Crystal & Method & Remark & Gate insulator density ρ_ins [g/cm^3] & Electronic dielectric constant of the gate insulator \\
\hline
amorphous Zr0.8Ga0.2O1.9 on GaN & r²SCAN & a learned potential made the glass & 5.136 & 4.244 \\
4H-SiC with an amorphous Dy0.7Ga0.3O1.5 overlayer & r²SCAN & a learned potential made the glass & 7.317 & 3.644 \\